Simulation summary

| Compound | Symmetry | Functional | Result |
|---|---|---|---|
| NpIn2ScO8 | Cmmm | DFT (r2SCAN) | hole effective mass along a 0.38 mₑ; c-axis hole effective mass 8.3 mₑ; hole effective mass along b 19 mₑ |
| BiY3As | Pnma | r2SCAN+rVV10 | shortest Y–As distance 2.75 Å; shortest Y–Bi distance 3.19 Å |
| La6GeP2Te3 | C2/m | r2SCAN+rVV10 | DOS at EF 0.40 per eV per atom |
| Nd3Tb(PO4)4 | Cm | DFT (r2SCAN) | formation energy per atom -3.3 eV/atom |
| NbLiRbCl6 | P-31c | r2SCAN+rVV10 | volume 29 Å³ per atom |
| CsAgYCl5 | C2/c | r2SCAN+rVV10 shifted to the HSE06 gap | n∞ 1.72; clamped-ion dielectric permittivity ε(∞) 2.95; refractive index n (λ = 589 nm) 1.75; long-wavelength birefringence 0.036; Δn(589 nm) 0.040; constringence 37 |
| Pd2MgSrSi2 | P-3m1 | DFT (r2SCAN) | absolute value of the nuclear quadrupole coupling constant of magnesium 5.60 MHz; frequency of the uppermost Mg NQR line 1.68 MHz; Pd-site Vzz 3.64 ×10²¹ V/m²; ηQ(Pd) 0.00; absolute value of the nuclear quadrupole coupling constant of palladium 58.0 MHz; frequency of the uppermost Pd NQR line 17.4 MHz |
| RbLiPbO2 | C2/m | r2SCAN+rVV10 | volume 19 Å³ per atom |
| IrBa2N | P4/mmm | r2SCAN+rVV10 | volume 30 Å³ per atom |
| Cs2PdI6 | I4/mmm | r2SCAN+rVV10 | volume 40 Å³ per atom |
| GaZn2Ba6 | Immm | DFT (r2SCAN) | volume 43 Å³ per atom |
| RhCo2Se4 | P-1 | DFT (r2SCAN) | max. atomic-sphere spin moment ms 1.27 Bohr magnetons |
| ErCaCsCl6 | P312 | r2SCAN+rVV10 | me* 4.10 mₑ |
| Ru2CaGeC | Cmcm | DFT (r2SCAN) | bulk resistivity times mean free path along the axis where the product is largest 21.9 ×10⁻¹⁶ Ω m² |
| Mn3Si2Se6 | P-31c | DFT (r2SCAN) | stiffness coefficient c11 105 GPa; stiffness coefficient c12 32.9 GPa; stiffness coefficient c13 22.1 GPa; stiffness coefficient c33 67.2 GPa; stiffness coefficient c44 21.1 GPa; stiffness coefficient c15 2.8 GPa |
| Ag2Sc | Cmcm | DFT (r2SCAN) | scandium 3d density of states at the Fermi energy per eV per scandium atom 0.88; silver 4d density of states at the Fermi energy per eV per silver atom 0.049 |